TiTaMnIr, (110) film, about 9 Å thick, with Co for the outermost Ir by DFT-PBEsol → vacuum work function 4.49 eV
Zr₂CoGa₃, thin (101̄0)-oriented layer, approximately 9 Å thick, indexed in the unit cell of the ordered structure by DFT-PBEsol → vacuum work function 3.74 eV
TaW₄Mo(112̄0) surface in P3̄m1, No. 164, 11.2-Å-thick slab by DFT-HSE06 → vacuum work function 4.81 eV
Ti3Pd3Ge2Si, (10-10) film, about 11 Å thick (on the ordered crystal's own axes), with Sn for the outermost Ge by DFT-HSE06 (remark: doubtful) → vacuum work function 4.25 eV
VWMoRu(110) surface in F4̄3m, No. 216, 10.8-Å-thick slab by MS1 → vacuum work function 4.76 eV
Pt₅Ag₆, thin (100)-oriented layer, approx. thickness: 9 Å, orientation: {211} (parent cubic basis), substitution: Pd for outermost Pt by OFR2 → vacuum work function 4.68 eV
ZrNiCuAl(112̄0) surface in P6̄m2, No. 187, 6.2-Å-thick slab by DFT-HSE06 → vacuum work function 4.42 eV
Mg3HfAu4 in P4/mmm, (110) surface, 4.6 Å film by r2SCAN+SOC → vacuum work function 3.97 eV
PuRh₃(111) surface in Pm3̄m, No. 221, 4.5-Å-thick slab by DFT (LDA) → vacuum work function 4.27 eV
MgNi₂Ga(110) surface in P4/mmm, No. 123, 8.3-Å-thick slab by DFT-r2SCAN → vacuum work function 4.27 eV
La₂AsTe(110) surface in P4/mmm, No. 123, 15.6-Å-thick slab by AM05 → vacuum work function 2.72 eV
Ca₂Pt₂Sn(100) surface in Immm, No. 71, 4.4-Å-thick slab by DFT-r2SCAN → vacuum work function 3.27 eV
Pd₅Au₂Zn₂(010) surface in C2/m, No. 12, 4.0-Å-thick slab by HISS (remark: doubtful) → vacuum work function 5.01 eV
K2NiF4-type K₂CoF₄(001) surface in I4/mmm, No. 139, 6.5-Å-thick slab by DFT-PBEsol → vacuum work function 2.61 eV
Ta₁₂Cr(101̄1) surface in R3̄m, No. 166, 13.8-Å-thick slab by r2SCAN+SOC → vacuum work function 4.15 eV
TiMoAlC in P63mc, (11-20) surface, 7.5 Å film by DFT-HSE06 → vacuum work function 3.60 eV
Hf2Se3 in C2/c, (010) surface, 16.7 Å film by DFT-PBEsol → vacuum work function 4.08 eV
CrMn₂Ni(110) surface in P4/mmm, No. 123, 6.1-Å-thick slab by DFT-r2SCAN (remark: doubtful) → vacuum work function 4.88 eV
HfCoSi(001) surface in Pnma, No. 62, 7.0-Å-thick slab by DFT-PBEsol → vacuum work function 3.82 eV
MgCu6Zn6 in P6/mmm, (10-11) surface, 11.4 Å film by BEEF-vdW → vacuum work function 4.59 eV
SrScPt₂Zn(100) surface in I4̄m2, No. 119, 8.3-Å-thick slab by DFT-r2SCAN → vacuum work function 3.36 eV
VMo₂C₂(112̄0) surface in R3̄m, No. 166, 5.9-Å-thick slab by DFT-r2SCAN → vacuum work function 4.06 eV
Sc₃Zr₂Co₂, thin (001)-oriented layer, thickness: approx. 15 Å, indexing: ordered cell, substitution: Lu for outermost Sc by DFT-r2SCAN → vacuum work function 2.65 eV
La5InSe4 in I4/m, (100) surface, 9.7 Å film by DFT-r2SCAN → vacuum work function 2.68 eV
IrCo₂Al, thin (110)-oriented layer, approx. thickness 7 Å, Cu instead of the outermost Al by DFT-PBEsol → vacuum work function 5.06 eV
CoPdP in P4/nmm, (100) surface, 7.1 Å film by optB88-vdW → vacuum work function 4.78 eV
MgLaPd₂Ge₂, thin (101̄0)-oriented layer, thickness: approx. 8 Å, indexing: ordered cell, substitution: Ag for outermost Pd by HISS+SOC → vacuum work function 4.45 eV
BaPd8P2 in C2/m, (001) surface, 7.5 Å film by DFT-r2SCAN → vacuum work function 4.74 eV
Pt2AuZn7 in P3m1, (11-20) surface, 6.4 Å film by r2SCAN+D3(BJ)-ATM+SOC → vacuum work function 4.53 eV
YCoGe₂(100) surface in Cmcm, No. 63, 10.2-Å-thick slab by r2SCAN+rVV10 → vacuum work function 4.27 eV
HfZr₄C₅(110) surface in I4/mmm, No. 139, 9.3-Å-thick slab by DFT-HSE06 → vacuum work function 4.07 eV
RuIrCo₃(010) surface in Imm2, No. 44, 3.5-Å-thick slab by BEEF-vdW → vacuum work function 4.96 eV